HSE predicts that the (101) surface of Zr4AuGe (P4/mcc) (8.4 Å film) has a computed band gap of 0.00 eV.